* Cu4FeGa3Rh2O11 in P3m1: r2SCAN+U formation energy -1.36 eV per atom
* hexagonal HfN in P63/mmc: r2SCAN formation energy -1.87 eV per atom; vs observed: HfN (B1, Fm-3m): formation enthalpy = -88.2 kcal/mol (298 K)
* Mn3ZrS5 in Cmcm: r2SCAN+rVV10 formation energy -1.29 eV per atom
* tetragonal LiSrCuGeSe4 in I-4: r2SCAN+rVV10 formation energy -1.04 eV per atom
* tetragonal Ba3Fe4Ru2Ge6 in I4/mmm: r2SCAN formation energy -0.33 eV per atom
* ZrTiMn2 in Fm-3m: r2SCAN formation energy -0.02 eV per atom
* monoclinic InAlNbSe5 in Pc: r2SCAN+rVV10 formation energy -0.87 eV per atom
* monoclinic Li3CoFeS4 in Cm: r2SCAN formation energy -0.96 eV per atom